DFT results

Q: What does r²SCAN give for PtRh3Al4 (Im-3m)?
A: The N(E) within ~0.2 eV of E_F is 0.502 states/eV per atom.